Relaxed structures from a DFT study of BH3 adsorbed on Ir(211) precovered with 14.6 F per nm²

They can include metastable forms and reference structures, such as a clean host or a free molecule. Learned potentials proposed many of the starting structures, and made any amorphous part.

A slab (BF16H3Ir72), relaxed in rev-vdW-DF2 with the first 36 atoms held:
92
Lattice="10.5678 0 0 -2.1136 10.3543 0 0 0 25" pbc="T T F"
Ir 9.511 0.863 6
Ir 7.397 2.589 6
Ir 5.284 4.314 6
Ir 3.17 6.04 6
Ir 1.057 7.766 6
Ir -1.057 9.492 6
Ir 3.523 0 6.788
Ir 1.409 1.726 6.788
Ir -0.705 3.451 6.788
Ir 7.75 5.177 6.788
Ir 5.636 6.903 6.788
Ir 3.523 8.629 6.788
Ir 5.988 0.863 7.575
Ir 3.875 2.589 7.575
Ir 1.761 4.314 7.575
Ir -0.352 6.04 7.575
Ir 8.102 7.766 7.575
Ir 5.988 9.492 7.575
Ir 0 0 8.363
Ir 8.454 1.726 8.363
Ir 6.341 3.451 8.363
Ir 4.227 5.177 8.363
Ir 2.114 6.903 8.363
Ir 0 8.629 8.363
Ir 2.466 0.863 9.151
Ir 0.352 2.589 9.151
Ir 8.806 4.314 9.151
Ir 6.693 6.04 9.151
Ir 4.579 7.766 9.151
Ir 2.466 9.492 9.151
Ir 7.045 0 9.938
Ir 4.932 1.726 9.938
Ir 2.818 3.451 9.938
Ir 0.705 5.177 9.938
Ir -1.409 6.903 9.938
Ir 7.045 8.629 9.938
Ir 9.495 0.842 10.728
Ir 7.388 2.575 10.72
Ir 5.274 4.303 10.726
Ir 3.157 6.021 10.73
Ir 1.038 7.737 10.736
Ir -1.068 9.473 10.718
Ir 1.388 1.718 11.483
Ir 9.852 3.446 11.512
Ir 7.756 5.166 11.508
Ir 5.621 6.888 11.502
Ir 3.507 8.602 11.506
Ir 1.409 10.326 11.485
Ir 6.011 0.832 12.276
Ir 3.933 2.571 12.268
Ir 1.739 4.316 12.303
Ir 8.091 7.755 12.304
Ir 5.991 9.486 12.34
Ir -0.349 6.041 12.372
Ir 0.034 0.029 13.03
Ir 8.492 1.77 13.04
Ir 6.386 3.496 13.033
Ir 0.026 8.665 13.036
Ir 4.239 5.191 13.061
Ir 2.137 6.929 13.06
Ir 2.46 0.848 13.782
Ir 0.372 2.6 13.808
Ir 8.846 4.345 13.823
Ir 6.696 6.053 13.794
Ir 4.59 7.783 13.802
Ir 2.48 9.506 13.798
Ir 2.775 3.311 14.577
Ir 9.014 6.881 14.611
Ir 6.982 8.527 14.599
Ir 4.836 10.271 14.604
Ir 4.803 1.621 14.669
Ir 0.714 5.006 14.686
F 8.232 1.463 15.09
F 6.073 3.154 15.091
F 3.96 4.886 15.136
F 1.899 6.646 15.115
F -0.249 8.433 15.113
F 8.267 10.081 15.113
H 2.067 0.483 15.381
F 6.333 5.607 15.623
F 4.258 7.356 15.641
F 0.046 2.128 15.655
F 8.467 3.923 15.652
F 2.116 9.092 15.65
B 3.032 1.484 15.809
H 2.438 2.732 16.133
F -0.513 6.05 16.116
F 5.886 0.753 16.224
F 7.943 7.636 16.249
F 5.886 9.376 16.177
F 1.238 4.456 16.494
H 3.091 1.071 16.937

A slab (BF16H3Ir72), relaxed in rev-vdW-DF2 with the first 36 atoms held:
92
Lattice="10.5678 0 0 -2.1136 10.3543 0 0 0 25" pbc="T T F"
Ir 9.511 0.863 6
Ir 7.397 2.589 6
Ir 5.284 4.314 6
Ir 3.17 6.04 6
Ir 1.057 7.766 6
Ir -1.057 9.492 6
Ir 3.523 0 6.788
Ir 1.409 1.726 6.788
Ir -0.705 3.451 6.788
Ir 7.75 5.177 6.788
Ir 5.636 6.903 6.788
Ir 3.523 8.629 6.788
Ir 5.988 0.863 7.575
Ir 3.875 2.589 7.575
Ir 1.761 4.314 7.575
Ir -0.352 6.04 7.575
Ir 8.102 7.766 7.575
Ir 5.988 9.492 7.575
Ir 0 0 8.363
Ir 8.454 1.726 8.363
Ir 6.341 3.451 8.363
Ir 4.227 5.177 8.363
Ir 2.114 6.903 8.363
Ir 0 8.629 8.363
Ir 2.466 0.863 9.151
Ir 0.352 2.589 9.151
Ir 8.806 4.314 9.151
Ir 6.693 6.04 9.151
Ir 4.579 7.766 9.151
Ir 2.466 9.492 9.151
Ir 7.045 0 9.938
Ir 4.932 1.726 9.938
Ir 2.818 3.451 9.938
Ir 0.705 5.177 9.938
Ir -1.409 6.903 9.938
Ir 7.045 8.629 9.938
Ir 9.494 0.85 10.726
Ir 7.383 2.569 10.723
Ir 5.275 4.298 10.72
Ir 3.155 6.024 10.729
Ir 1.042 7.747 10.724
Ir -1.071 9.48 10.719
Ir 1.387 1.707 11.505
Ir 9.849 3.439 11.506
Ir 7.73 5.155 11.508
Ir 5.621 6.891 11.51
Ir 3.515 8.623 11.512
Ir 1.396 10.337 11.504
Ir 5.969 0.867 12.289
Ir 3.848 2.595 12.286
Ir 1.753 4.315 12.335
Ir -0.351 6.035 12.34
Ir 8.127 7.738 12.271
Ir 6.001 9.467 12.309
Ir 0.017 0.024 13.037
Ir 8.474 1.756 13.041
Ir 6.367 3.481 13.049
Ir 4.255 5.212 13.033
Ir 2.141 6.945 13.032
Ir 0.03 8.668 13.033
Ir 2.49 0.88 13.799
Ir 0.363 2.6 13.805
Ir 8.811 4.339 13.806
Ir 6.699 6.081 13.809
Ir 4.591 7.795 13.82
Ir 2.493 9.531 13.818
Ir 4.876 1.636 14.563
Ir 2.745 3.33 14.608
Ir 0.615 5.066 14.614
Ir 9.055 6.825 14.603
Ir 4.848 10.26 14.637
Ir 6.913 8.563 14.659
F 8.187 1.495 15.089
F 6.137 3.132 15.134
F 4.021 4.869 15.087
F 1.859 6.644 15.079
F -0.229 8.366 15.086
F 8.219 10.082 15.101
F 2.122 0.45 15.631
F 0.001 2.169 15.637
F 8.464 3.918 15.643
F 6.347 5.626 15.64
F 4.158 7.274 15.613
F 2.127 9.129 15.67
F 3.832 2.352 16.197
F 1.665 4.171 16.202
F -0.462 5.911 16.193
F 7.981 7.625 16.21
H 4.42 9.854 16.206
B 5.783 9.429 16.486
H 6.472 10.297 16.941
H 5.458 8.428 17.062

A slab (BF16H3Ir72), relaxed in rev-vdW-DF2 with the first 36 atoms held:
92
Lattice="10.5678 0 0 -2.1136 10.3543 0 0 0 25" pbc="T T F"
Ir 9.511 0.863 6
Ir 7.397 2.589 6
Ir 5.284 4.314 6
Ir 3.17 6.04 6
Ir 1.057 7.766 6
Ir -1.057 9.492 6
Ir 3.523 0 6.788
Ir 1.409 1.726 6.788
Ir -0.705 3.451 6.788
Ir 7.75 5.177 6.788
Ir 5.636 6.903 6.788
Ir 3.523 8.629 6.788
Ir 5.988 0.863 7.575
Ir 3.875 2.589 7.575
Ir 1.761 4.314 7.575
Ir -0.352 6.04 7.575
Ir 8.102 7.766 7.575
Ir 5.988 9.492 7.575
Ir 0 0 8.363
Ir 8.454 1.726 8.363
Ir 6.341 3.451 8.363
Ir 4.227 5.177 8.363
Ir 2.114 6.903 8.363
Ir 0 8.629 8.363
Ir 2.466 0.863 9.151
Ir 0.352 2.589 9.151
Ir 8.806 4.314 9.151
Ir 6.693 6.04 9.151
Ir 4.579 7.766 9.151
Ir 2.466 9.492 9.151
Ir 7.045 0 9.938
Ir 4.932 1.726 9.938
Ir 2.818 3.451 9.938
Ir 0.705 5.177 9.938
Ir -1.409 6.903 9.938
Ir 7.045 8.629 9.938
Ir 9.493 0.841 10.726
Ir 7.383 2.568 10.721
Ir 5.267 4.296 10.721
Ir 3.152 6.018 10.726
Ir 1.044 7.746 10.722
Ir -1.073 9.475 10.722
Ir 3.523 0.001 11.493
Ir 1.398 1.714 11.503
Ir 9.859 3.426 11.479
Ir 7.738 5.163 11.451
Ir 5.613 6.894 11.479
Ir 3.513 8.616 11.503
Ir 5.99 0.857 12.334
Ir 3.869 2.589 12.334
Ir 1.748 4.314 12.335
Ir 5.991 9.478 12.335
Ir -0.349 6.06 12.353
Ir 8.121 7.773 12.353
Ir 0.035 0.044 13.036
Ir 8.481 1.767 13.038
Ir 6.358 3.473 13.024
Ir 4.263 5.211 13.038
Ir 2.15 6.946 13.036
Ir 0.048 8.687 13.009
Ir 2.483 0.883 13.795
Ir 0.355 2.607 13.802
Ir 8.802 4.287 13.807
Ir 6.668 6.029 13.807
Ir 4.597 7.772 13.802
Ir 2.483 9.512 13.795
Ir 4.855 1.631 14.617
Ir 2.732 3.366 14.609
Ir 0.633 5.056 14.62
Ir 6.941 8.534 14.62
Ir 4.865 10.253 14.609
Ir 9.026 6.74 14.73
F -0.266 8.303 15.024
F 8.207 1.493 15.124
F 4.049 4.888 15.124
F 1.905 6.617 15.079
F 8.216 10.093 15.079
F 6.132 3.195 15.164
H 8.376 3.844 15.361
H 6.319 5.524 15.36
B 7.758 5.188 15.5
F 2.123 0.425 15.621
F -0.009 2.193 15.65
F 4.264 7.333 15.65
F 2.105 9.068 15.621
F 5.863 0.719 16.206
F 3.759 2.437 16.206
F 1.674 4.164 16.231
F 5.858 9.376 16.231
F -0.359 5.914 16.288
F 7.98 7.734 16.288
H 7.674 5.086 16.691

A slab (F16Ir72), relaxed in rev-vdW-DF2 with the first 36 atoms held:
88
Lattice="10.5678 0 0 -2.1136 10.3543 0 0 0 25" pbc="T T F"
Ir 9.511 0.863 6
Ir 7.397 2.589 6
Ir 5.284 4.314 6
Ir 3.17 6.04 6
Ir 1.057 7.766 6
Ir -1.057 9.492 6
Ir 3.523 0 6.788
Ir 1.409 1.726 6.788
Ir -0.705 3.451 6.788
Ir 7.75 5.177 6.788
Ir 5.636 6.903 6.788
Ir 3.523 8.629 6.788
Ir 5.988 0.863 7.575
Ir 3.875 2.589 7.575
Ir 1.761 4.314 7.575
Ir -0.352 6.04 7.575
Ir 8.102 7.766 7.575
Ir 5.988 9.492 7.575
Ir 0 0 8.363
Ir 8.454 1.726 8.363
Ir 6.341 3.451 8.363
Ir 4.227 5.177 8.363
Ir 2.114 6.903 8.363
Ir 0 8.629 8.363
Ir 2.466 0.863 9.151
Ir 0.352 2.589 9.151
Ir 8.806 4.314 9.151
Ir 6.693 6.04 9.151
Ir 4.579 7.766 9.151
Ir 2.466 9.492 9.151
Ir 7.045 0 9.938
Ir 4.932 1.726 9.938
Ir 2.818 3.451 9.938
Ir 0.705 5.177 9.938
Ir -1.409 6.903 9.938
Ir 7.045 8.629 9.938
Ir 9.495 0.837 10.732
Ir 7.384 2.563 10.72
Ir 5.262 4.296 10.72
Ir 3.149 6.019 10.732
Ir 1.036 7.738 10.733
Ir -1.08 9.465 10.733
Ir 7.735 5.159 11.432
Ir 1.406 1.71 11.504
Ir -0.699 3.423 11.475
Ir 5.607 6.902 11.475
Ir 3.508 8.623 11.504
Ir 1.401 10.344 11.501
Ir 5.988 0.86 12.328
Ir 3.873 2.587 12.328
Ir 1.752 4.32 12.348
Ir -0.344 6.061 12.336
Ir 8.121 7.778 12.336
Ir 5.996 9.483 12.348
Ir 0.036 0.05 13.049
Ir 8.483 1.774 13.048
Ir 6.374 3.492 13.043
Ir 4.269 5.215 13.048
Ir 2.156 6.948 13.049
Ir 0.043 8.681 13.047
Ir 8.788 4.323 13.732
Ir 6.705 6.024 13.731
Ir 2.491 0.887 13.803
Ir 0.358 2.606 13.802
Ir 4.595 7.775 13.802
Ir 2.485 9.521 13.803
Ir 4.89 1.675 14.609
Ir 2.757 3.364 14.611
Ir 0.556 5.058 14.611
Ir 9.015 6.727 14.615
Ir 6.959 8.459 14.611
Ir 4.859 10.277 14.611
F 8.215 1.527 15.119
F 4.08 4.903 15.119
F 1.849 6.62 15.082
F -0.264 8.306 15.07
F 8.23 10.038 15.082
F 6.196 3.274 15.153
F 2.139 0.446 15.633
F -0.004 2.185 15.645
F 4.255 7.336 15.645
F 2.122 9.088 15.633
F 5.886 0.747 16.209
F 3.781 2.465 16.209
F 1.655 4.19 16.183
F -0.55 5.802 16.244
F 7.908 7.524 16.244
F 5.888 9.363 16.183
